Calculated properties

With DD-PBE0, we obtain for one F atom replacing one O atom in amorphous Ga-Zn oxide (Ga:Zn atomic ratio 1:5) (O site, originally CN = 4 with r(O–Zn) = 1.93, 1.95, 1.95, 2.02 Å) (remark: a learned potential made the glass; not checked against measurements; one site in one model) a reaction energy of filling the O vacancy (negative if favourable) (from ½F2, charge +2 when empty and +1 when filled, Fermi level at the conduction band minimum) of -6.13 eV.
Calculations on the scission by aqueous HF2⁻ of the Hf–N bond in a Hf(OH)3-NH2 cluster modeling the oxidized surface of hafnium nitride (pathway with the entering group first bound to the metal, at 1 M etchant with 3 more explicit waters) with ωB97M-V/SMD//B3LYP-D4 (remark: this method missed its lab check; includes the metal's uptake of water; the metal may hold too few waters) yield an electronic energy of the product complex relative to the separated reactants of -255.9 kJ/mol.
Calculations on gaseous ZnO (name: zinc monoxide) with binary-encounter-Bethe (BEB) theory on G0W0 levels//ωB97X-D3(BJ) (remark: not checked against measurements; spin-contaminated) yield an electron energy at the peak of the ionization cross section of 95 eV.
Calculations on hafnium diffusing by the vacancy mechanism in V2N (divanadium nitride) [P-31m] (substituting for V, as a complex with a vacant V site) with r2SCAN meta-GGA yield a Bader charge of Hf (at the transition state) of 1.40 e, a magnetic moment of Hf (at the transition state) of 0 μB, a relaxation volume (at the transition state) of 4.5 Å³ and a shortest Hf-N distance (at the transition state) of 2.09 Å.
With rev-vdW-DF2, we obtain for a single Sb adatom on bare TiN(111), ending in Ti (remark: not checked against measurements; the program warned about an electronic state) an adsorption energy from the free atom (negative if bound) of -4.877 eV.
With PBEsol on HSE06 geometries, we obtain for Al on La's site next to Y on La's site in hexagonal La2O3 [P-3m1] (charge -1, spin 1/2, about Cs symmetry, nucleus: Y with 7 O at 2.20 to 2.99 Å and 1 Al at 3.19 Å, part of the defect and with the most spin) a net spin on the atom (in its Voronoi cell) of 0.103 electrons.
With PBEsol on r2SCAN+rVV10 geometries, we obtain for a shorted capacitor of polar (Pca21) Hf0.5Zr0.5O2 (001) between Ti-ended TiN(111) electrodes (8 cation planes thick, ordered alloy, rock-salt TiN strained to fit the film, single domain, polarization counted from cubic fluorite, with Sn in place of all the outermost cations at its top interface, polarized toward the top interface) (remark: not checked against measurements; an interface reacted) an out-of-plane electric field in the film (negative if it opposes the polarization) of 4.3 MV/cm.
With HSE06 hybrid DFT, we obtain for the (Sc_Mg–Sc_Mg) defect complex in rock-salt magnesia (minimum-energy configuration at every charge state) (remark: not checked against measurements) a transition level above valence band (+1/0) of 6.05 eV, a pressure coefficient of the transition level's height above the valence band (+1/0) of 8 meV/GPa and a pressure coefficient of the transition level's depth below the conduction band (+1/0) of 57 meV/GPa.
Calculations on the etch step *Ta + *OH + HCl(g) → *Ta-Cl + H2O(g) (HCl turning OH into H2O) on amorphous Ta2O5 with an OH coverage of 4.7 nm⁻² (1.27 nm² surface cell) with RPBE//r2SCAN+rVV10 (remark: not checked against measurements; a better way to the gas may need less; one patch of a glass that a learned potential made; the surface is metastable, as it has a lower form) yield a desorption energy of the gaseous product of 0.68 eV.
Calculations on the (Te_Si–Au_Si) defect complex in diamond cubic silicon [Fd-3m] (charge +1, spin 1, about C3v symmetry, nucleus: Si with 4 Si at 2.35 to 2.36 Å, 5.92 Å from the atom with the most spin, mean of 6 alike) with r2SCAN on HSE06 geometries (remark: the ground state is unsure; the isotropic part lacks core polarization) yield an isotropic ²⁹Si hyperfine coupling a of -12.1 MHz and an axial ²⁹Si hyperfine coupling b (A∥ = a + 2b) of -2.33 MHz.
With r2SCAN meta-GGA, we obtain for an In atom (with a share of the trapped electrons; neighbours O at 2.14, 2.15, 2.17 and 2.30 Å; nearest metal In at 3.00 Å; 1.72 Å from the defect) at an O vacancy (charge 0; the missing O was bonded to 4 In; nearest metals In at 1.7 Å, In at 2.0 Å, In at 2.5 Å, In at 2.9 Å and Zn at 3.7 Å) in amorphous mixed oxide of indium, gallium and zinc in the atomic proportions 10:1:1 (remark: not checked against measurements; a learned potential made the glass; with the core hole its sign may differ) an initial-state In 1s binding-energy shift (relative to its element's mean in the defect-free film) of 0.40 eV and an initial-state In 1s binding-energy shift (relative to the same atom without the defect) of 0.40 eV.
Calculations on an In atom (neighbours O at 2.03, 2.10 and 2.14 Å; nearest metal In at 3.08 Å; 2.28 Å from the defect) with the most spin in its sphere at an O vacancy holding one H (charge 0; as H on metal; the missing O was bonded to 3 In; nearest metals In at 1.8 Å, In at 2.3 Å, In at 2.3 Å, Zn at 3.1 Å and In at 3.5 Å) in amorphous In-Zn oxide (In:Zn = 2:1) with r2SCAN meta-GGA (remark: not checked against measurements; a learned potential made the glass; it may ionize in a larger cell; this method's Ga and In couplings were 30 to 70% too small in two measured radicals; the isotropic part lacks core polarization; this form is never the stable one in HSE06) yield an isotropic ¹¹⁵In hyperfine coupling of 2315 MHz, a principal ¹¹⁵In hyperfine value (smallest in size) of 2247 MHz, a principal ¹¹⁵In hyperfine value (middle in size) of 2250 MHz and a principal ¹¹⁵In hyperfine value (largest in size) of 2447 MHz.
Calculations on an O atom (bonded to 1 In, 2 Ga and 1 Zn; 3.72 Å from the defect) at interstitial H (charge +1; as a hydroxyl; nearest metals Zn at 2.4 Å, Zn at 2.5 Å, Zn at 2.5 Å, In at 2.6 Å and In at 2.7 Å) in amorphous mixed oxide of indium, gallium and zinc in the atomic proportions 5:1:3 with r2SCAN meta-GGA (remark: not checked against measurements; a learned potential made the glass; the structure isn't a minimum in HSE06; includes a lasting rearrangement of the glass; without the cell's charged background, about 0.2 eV higher per unit of positive charge; with the core hole its sign may differ) yield an initial-state O 1s binding-energy shift (relative to its element's mean in the defect-free film) of -0.24 eV and an initial-state O 1s binding-energy shift (relative to the same atom without the defect) of -0.08 eV.
Calculations on the gas-phase electron-impact dissociative ionization e + NbCl5(PH3) → NbCl4(PH3)⁺ + Cl + 2e with CCSD(T)//ωB97X-D3(BJ) (remark: not checked against measurements) yield a thermochemical threshold energy at 0 K of 10.33 eV.
Calculations on the Mn-Ru complex formed by replacing two Cu atoms with one Mn and one Ru in Cu (copper) [Fm-3m] (108-atom host supercell) with RPBE on rescaled r2SCAN geometries (remark: the same calculation in r2SCAN missed its lab check on indium's pairs in Cu and Ag) yield a binding energy (of the most stable configuration found, positive if they attract) of 0.246 eV.
With harmonic transition-state theory on RPBE//rev-vdW-DF2, we obtain for the reaction SiH2F2* → SiH2F* + F* on Pt(111) (remark: it probably has a faster way to split; only an estimate, as no saddle converged; a reactant or product has no intact minimum) a log10 of the backward rate constant in s⁻¹ (300 °C, per site at unit coverages) of 13.1.
Calculations on an O atom (bonded to 1 In and 2 Ga at 1.82 to 2.04 Å) in amorphous mixed oxide of indium, gallium and zinc in the atomic proportions 1:2:1 (defect-free, melt-quenched sample 8) with r2SCAN meta-GGA (remark: such values missed their lab check; a learned potential made the glass; the sign means little, as η is near 1) yield a quadrupole coupling C_Q of ¹⁷O of -3.61 MHz and a field-gradient asymmetry η of 0.98.
Calculations on a gas-phase ligand-exchange intermediate (reactants Ta(CH3O)5 + SiH2Cl2, products Ta(CH3O)4Cl + SiH2ClOCH3) (S = 0, new bonds formed and old bonds not yet broken) with ωB97X-D3(BJ) yield an entropy at 298 K and 1 bar relative to the separated reactants of -191.7 J/(mol K) and a total Hirshfeld charge on the first reactant's atoms of 0.14 e.
Calculations on the (N_O–Al_Zr) defect complex in monoclinic zirconium oxide (charge +1, spin 1/2, on the O site with 3 Zr at a mean 2.09 Å, about C1 symmetry, nucleus: Zr with 7 O at 2.01 to 2.37 Å, 2.97 Å from the atom with the most spin) with DD-PBE0 on HSE06 geometries (remark: this charge is never the stable one; the isotropic part is numerically unsure by about 3 MHz; the isotropic part lacks core polarization) yield an isotropic ⁹¹Zr hyperfine coupling a of -4.78 MHz.
With DD-r2SCAN, we obtain for the (V_O–C_O) defect complex in monoclinic gallia (O sites: CN = 3 to Ga, d_avg = 1.91 Å, and CN = 4 to Ga, d_avg = 2.01 Å, M = 0 μB (q = 0), 1 μB (q = -1)) (remark: one charge is never the lowest (negative U); such values missed their lab check) a relaxation energy (charge 0, from the geometry of charge -1) of 1.81 eV.
Calculations on the (V_O–Ag_Zn) defect complex in wurtzite zinc(II) oxide [P63mc] (minimum-energy configuration at every charge state) with DD-r2SCAN (remark: not checked against measurements) yield a transition level above valence band (+1/-1) of 2.03 eV, a pressure coefficient of the transition level's height above the valence band (+1/-1) of -48 meV/GPa and a pressure coefficient of the transition level's depth below the conduction band (+1/-1) of 63 meV/GPa.
With binary-encounter-Bethe (BEB) theory on G0W0 levels//ωB97X-D3(BJ), we obtain for gaseous RuH2Cl (name: chlorodihydridoruthenium) (remark: not checked against measurements; a species has a lower, rearranged form) a total electron-impact ionization cross section at 10 eV of 0.208 Å², a total electron-impact ionization cross section at 12 eV of 0.808 Å², a total electron-impact ionization cross section at 15 eV of 2.66 Å², a total electron-impact ionization cross section at 20 eV of 5.36 Å², a total electron-impact ionization cross section at 30 eV of 8.58 Å² and a total electron-impact ionization cross section at 50 eV of 10.8 Å².
With r2SCAN meta-GGA, we obtain for an O atom (bonded to 2 In and 1 Ga; 2.93 Å from the defect) at an O vacancy with one H 2.7 Å away (charge -1; as H on metal; the missing O was bonded to 2 In and 1 Zn; the metals nearest to the vacant site are Zn at 1.7 Å, In at 1.7 Å, In at 2.3 Å, Zn at 3.2 Å and In at 3.3 Å) in a-InGaZnO4 at a low density of 5.53 g/cm³ (remark: not checked against measurements; a learned potential made the glass; metals trap two of the electrons, and in HSE06 such forms are almost never as stable as charge +1; without the cell's charged background, about 0.2 eV higher per unit of positive charge; with the core hole its sign may differ) an initial-state O 1s binding-energy shift (relative to its element's mean in the defect-free film) of -0.01 eV and an initial-state O 1s binding-energy shift (relative to the same atom without the defect) of -0.01 eV.
Calculations on the aqueous cleavage of the Si-N bond of Si(OH)3-NHSiH3 (a cluster model of silicon nitride) by HF2⁻ (4 further explicit waters, etchant at 1 mol/L, associative path) with ωB97M-V/SMD//B3LYP-D4 (remark: this method missed its lab check) yield an electronic energy of the reactant complex relative to the separated reactants of -44.3 kJ/mol, an electronic energy of the first transition state relative to the separated reactants (Si-F forms and H transfer) of -20.1 kJ/mol, an electronic energy of the first intermediate relative to the separated reactants (adduct) of -43.6 kJ/mol, an electronic energy of the second transition state relative to the separated reactants (H transfer) of -22.8 kJ/mol, an electronic energy of the second intermediate relative to the separated reactants (adduct) of -84.0 kJ/mol and an electronic energy of the third transition state relative to the separated reactants (Si-N breaks) of -72.0 kJ/mol.
Calculations on a single Pd atom adsorbed on the pristine β-Si3N4(0001) surface with transition-state theory on r2SCAN+rVV10 (remark: this method missed its lab check on barriers; the surface is metastable, as it has a lower form) yield a rate per path of hopping in the easiest direction (25 °C) of 1.4e-24 s⁻¹, a rate per path of hopping in the easiest direction (100 °C) of 3.4e-17 s⁻¹, a rate per path of hopping in the easiest direction (250 °C) of 9e-09 s⁻¹ and a rate per path of hopping in the easiest direction (400 °C) of 0.00042 s⁻¹.
With harmonic transition-state theory on optB88-vdW//rev-vdW-DF2, we obtain for the reaction Rh(acac)(cod)* → Rh(acac)* + cod* on Rh(100) (acac: acetylacetonate, cod: 1,5-cyclooctadiene) (remark: the same calculation in rev-vdW-DF2 missed its lab check on barriers; only an estimate, as no saddle converged) a log10 of the forward rate constant in s⁻¹ (200 °C) of -5.5, a log10 of the forward rate constant in s⁻¹ (300 °C) of -2.1, a log10 of the forward rate constant in s⁻¹ (400 °C) of 0.4, a log10 of the backward rate constant in s⁻¹ (300 °C, per site at unit coverages) of -2.9 and a log10 of the reaction probability per collision from the gas (300 °C) of 0.0.
With r2SCAN on r2SCAN+rVV10 geometries, we obtain for an O atom (bonded to C and Hf; one of 3 alike) of intact adsorbed Hf(OMe)4 on amorphous SiO2 with 4.1 F per nm² (coverage 0.69 per nm²) (remark: one small patch, and a learned potential made the glass; the surface is metastable, as it has a lower form; at best metastable, as a reacted form is lower) a Bader charge of O (ground state) of -1.24 e, a Bader charge of O (with the core hole, counting its charge) of -0.70 e, an adsorbate's gain of Bader electrons with the core hole (which overstates the charge transfer) of 0.10 and a range of the initial-state O 1s shifts over the like atoms (highest less lowest) of 0.14 eV.
With rev-vdW-DF2, we obtain for CH2 adsorbed on Mo(110) precovered with 4.5 N(CH3)2 per nm² (1.12 nm² cell) (remark: the layer rearranges into a higher form than its reference, and a lower one may exist) a net Bader charge on the adsorbate of -0.84 e, a work function change on adsorption of 0.00 eV and a highest harmonic wavenumber of the adsorbate of 2987 cm-1.
Calculations on gallium on the arsenic site near the Al2O3/In0.5Ga0.5As(110) interface (0.7 Å into the In0.5Ga0.5As from interface 1, the upper (110) face of In0.5Ga0.5As against Al2O3, at a site bonded to 1 Al + 2 Ga + 1 In) with TASK (remark: one site in one model; shallow levels aren't counted) yield a stable charge across the gap of In0.5Ga0.5As of 0.00 e.
Calculations on the (V_O–Ca_Al) defect complex in α-aluminium oxide (charge 0, spin 1/2, about C1 symmetry, nucleus: Al with 5 O at 1.80 to 1.97 Å, 2.91 Å from the atom with the most spin) with HSE06 hybrid DFT yield a quadrupole coupling eQVzz/h of ²⁷Al of 3.74 MHz, a field-gradient asymmetry η of 0.48, a net spin on the atom (in its Voronoi cell) of 0.160 electrons, a net s spin on the atom (in its PAW sphere) of 0.009 electrons, a net p spin on the atom (in its PAW sphere) of 0.021 electrons and a net d spin on the atom (in its PAW sphere) of 0.012 electrons.
With r2SCAN-D4//ωB97X-D3(BJ), we obtain for the gas-phase dissociative ionization e⁻ + YCl3(py) → YCl2(py)⁺ (rearranged) + Cl + 2 e⁻ (py: pyridine) (remark: not checked against measurements) a thermochemical threshold energy at 0 K of 10.83 eV.
Calculations on the transition state of the gas-phase protolysis SiH2ClOCH3 + CH3OH → SiH2(OCH3)2 + HCl (singlet path) with ωB97X-D3(BJ) yield a Si-Cl distance (breaking bond) of 2.53 Å, a Si-Cl Mayer bond order (breaking bond) of 0.56, a H-O distance (breaking bond) of 1.03 Å, a H-O Mayer bond order (breaking bond) of 0.75, a Si-O distance (forming bond) of 1.83 Å and a Si-O Mayer bond order (forming bond) of 0.69.